Calculated properties

| crystal | space group | system | theory | remark | base-10 logarithm of the solid solubility of sulfur at 100 °C in atoms per matrix atom | base-10 logarithm of the solid solubility of sulfur at 400 °C in atoms per matrix atom | base-10 logarithm of the solid solubility of sulfur at 800 °C in atoms per matrix atom |
|---|---|---|---|---|---|---|---|
| tetragonal Ru₂Al₃ | I4/mmm | interstitial S (Sᵢ), H₂S and H₂ partial pressures of 1 bar each, compound formation neglected | RPBE on rescaled r2SCAN geometries | not checked against measurements | -37.1 | -22.1 | -15.0 |